Computed values

With r²SCAN with HSE06 band edges, we obtain for a Sn-on-Bi substitution (Sn(Bi)) in BiMgVO5 [P21/c] (remark: further charges may be stable) a ZPL position for hole capture by a center of charge -1 of 2.40 eV, a lattice relaxation energy for hole capture by the -1 charge state of 1.04 eV, a mean energy of the phonons coupled to hole capture by a centre of charge -1 of 49 meV, a lower bound on the HR factor for hole capture at charge -1 of 21.2, a ΔE_b (classical, nonradiative hole capture, q = -1) of 0.45 eV and a luminescence peak if a centre of charge -1 captures a hole radiatively of 1.36 eV. Calculations on the (110) surface of LaPdAs2 [Cmcm] (ending in La over As) with r²SCAN yield a surface energy per unit area of 0.89 J/m^2. Calculations on the (100) facet of Ca3Ge2As4 [P21/c] (top layer Ca (out of CaGe), then half a layer of As, As, Ge (out of CaGe) and 2 Ca) with r²SCAN yield a surface energy per unit area of 0.81 J/m^2. With r²SCAN, we obtain for a dilute Fe solute in Ti2GeSi3 [Pmmn] (remark: it replaces Si; with a chemical potential of -0.05 eV for the replaced atom) a solution energy relative to the elemental solute of 0.34 eV. Calculations on the (100) facet of alpha-Zr5Si4 (top layer Si, then half a layer of Zr and Zr2Si) with r²SCAN yield a direction-averaged surface stress (tensile positive) of 2.0 N/m. With r²SCAN with HSE06 band edges, we obtain for a vacancy on the Sc sublattice (VSc) in half-Heusler ScNiSb (Δμ at the growth limit of lowest defect ΔH_f) (remark: further charges may be stable) a formation energy with the Fermi level at midgap of 1.35 eV. Calculations on the Be-B pair (Be(i)–B(Ga)) in wurtzite gallium(III) nitride with HSE yield a metastable (2+/+) CTL above the VBM of 3.12 eV, a metastable (2+/+) CTL below the CBM of 0.07 eV, a metastable (+/0) CTL above the VBM of 2.63 eV and a metastable (+/0) CTL below the CBM of 0.57 eV. With HSE, we obtain for interstitial H (H(i)) in Ba3(BO3)As [P63/mmc] a (+/-) CTL above the VBM of 1.09 eV and a (+/-) CTL below the CBM of 1.20 eV. With r²SCAN, we obtain for the (10-10) facet of ErAl2Ge2 [P-3m1] (top layer half a layer of Er, then AlGe) a vacuum work function of 3.47 eV. With r²SCAN+rVV10, we obtain for PdCrTe4 [P2/m] an exfoliation energy normalised by in-plane area of 29.9 meV/Å², an E_exfol/atom of 137 meV per atom, an exfoliation energy E_exf with the layer frozen at its bulk geometry of 39.3 meV/Å², a monolayer density of states at the Fermi level of 0.25 per eV per atom and a monolayer WF of 5.22 eV. Calculations on Pt2TeSe [R3m] with r²SCAN+rVV10 yield a relaxation strain of the exfoliated layer of -0.6 %, an interlayer spacing in the crystal of 6.62 Å and a minimum interlayer atom–atom distance of 3.50 Å. Calculations on the (101) facet of HfRhCu2 [I4/mmm] (top layer half a layer of Hf, then Cu) with r²SCAN yield a vacuum work function of 3.32 eV. With r²SCAN+rVV10 with HSE06 band edges, we obtain for V on Ga's site in BiIn2GaS6 [P21/m] a ZPL position for electron capture by a center of charge +1 of 1.63 eV, a lattice relaxation energy for electron capture by the +1 charge state of 0.51 eV, an average phonon energy ⟨ħω⟩ for electron trapping at a defect of charge +1 of 34 meV, a lower-bound estimate of the Huang–Rhys parameter S for electron trapping in charge state +1 of 14.8, a classical barrier height E_b for radiationless electron capture at defect charge +1 of 0.62 eV and a peak emission energy E_em for electron capture at charge +1 (if radiative) of 1.12 eV. With r²SCAN+rVV10, we obtain for SiSe2 (silicon diselenide) [P21/c] an interlayer spacing in the crystal of 6.20 Å and a minimum interlayer atom–atom distance of 3.70 Å. Calculations on a configurationally random alloy of AgIn0.375Ga0.625Se2 [I-42d] with r²SCAN+rVV10 yield an alloy mixing energy E_mix of 3.0 meV per atom, an interaction parameter of mixing Ω_mix of 0.051 eV per shared site, a density of 5.72 g/cm^3 and a unit-cell volume increase over the Vegard value of -0.1 %. Calculations on the (10-10) facet of CrSi2-type niobium digermanide (top layer Nb, then 2 Ge) with r²SCAN yield a vacuum work function of 3.78 eV. With r²SCAN, we obtain for the (111) surface of Rh2CuGe [Fm-3m] (ending in Rh over Ge) a vacuum work function of 4.55 eV. Calculations on C on Sb's site in CdAlSbS [R3m] with HSE yield a (0/-) CTL above the VBM of 0.05 eV and a (0/-) CTL below the CBM of 0.99 eV. Calculations on a Li-on-Sr substitution (LiSr) in BaSrZn2O2Se2 [P3m1] with r²SCAN with HSE06 band edges (remark: further charges may be stable) yield a no. of unpaired electrons for defect charge 0 of 1 and a no. of unpaired electrons for defect charge -1 of 0.00. With HSE, we obtain for a Mn-on-Pt substitution (MnPt) in Bi2Pt2O7 (bismuth platinate) [Fd-3m] a (0/-) CTL above the VBM of 0.52 eV, a (0/-) CTL below the CBM of 1.57 eV, a (-/2-) CTL above the VBM of 1.21 eV and a (-/2-) CTL below the CBM of 0.88 eV. With r²SCAN, we obtain for the (100) facet of Sr4PtZr3O12 [P-1] (top layer O, then O and O) a mean surface energy γ of 1.46 J/m^2, an E_SS − E_V (filled surface states) of 0.25 eV, a surface LUMO depth below the bulk conduction band minimum of 0.97 eV and an azimuthally averaged mean surface stress (tensile > 0) of 0.9 N/m. Calculations on a Se-on-Al antisite (SeAl) in Al2Se3 (aluminium selenide) [Cc] (on the 4a site, fractional coordinates 0.03, 0.25, 0.5) with DD-RSH-CAM yield a (-/2-) CTL above the VBM of 2.33 eV, a (-/2-) CTL below the CBM of 1.14 eV, a (2-/3-) CTL above the VBM of 2.61 eV and a (2-/3-) CTL below the CBM of 0.86 eV. Calculations on the (010) surface of CdZnTeSe [Cc] (ending in ZnSe over CdTe, from the bulk band edges) with HSE yield a VBM depth below vacuum of 5.90 eV. With r²SCAN with HSE06 band edges, we obtain for Al on Zn's site in Ba2ZnGe2O7 [P-421m] (in the growth that favours it most) a formation energy at the VBM for charge state +1 of -3.58 eV and a formation energy at the VBM for charge state -1 of 5.32 eV. Calculations on SrV4O9 [P4/n] with r²SCAN+U yield a shortest V–O distance of 1.61 Å and a shortest Sr–O distance of 2.54 Å. Calculations on the C-Be pair (CB–BeB) in cubic boron nitride with PBE0 yield a (0/2-) CTL above the VBM of 6.04 eV. Calculations on a Ho-on-Bi substitution (HoBi) in BaBiBS4 [C2/m] with HSE (remark: 4f levels left out) yield a (2+/0) CTL above the VBM of 1.09 eV and a (2+/0) CTL below the CBM of 1.70 eV. Calculations on a P-on-S substitution (PS) in 1T-zirconium(IV) sulfide with HSE (remark: further charges may be stable) yield a (3+/-) CTL above the VBM of 1.07 eV and a (3+/-) CTL below the CBM of 0.61 eV. Calculations on a vacancy on the P sublattice (VP) in RhSbP [P21/c] with r²SCAN with HSE06 band edges yield a (0/-) CTL above the VBM of 0.01 eV and a (0/-) CTL below the CBM of 0.73 eV. Calculations on the (110) surface of Dy3InS6 [Pnnm] (ending in S (out of In2S4) over S, from the bulk band edges) with HSE (remark: 4f levels left out) yield an electron affinity (EA) of 4.54 eV. Calculations on molybdenum dissolved at low concentration in SrCo2Al9 [P6/mmm] with r²SCAN (remark: it replaces Co; with a chemical potential of -1.75 eV for the replaced atom) yield a solution energy relative to the elemental solute of 0.86 eV. Calculations on a F-on-Se substitution (FSe) in Cd4Te3Se [R3m] with DD-RSH-CAM (remark: further charges may be stable) yield a (+/-) CTL above the VBM of 1.51 eV and a (+/-) CTL below the CBM of 0.07 eV.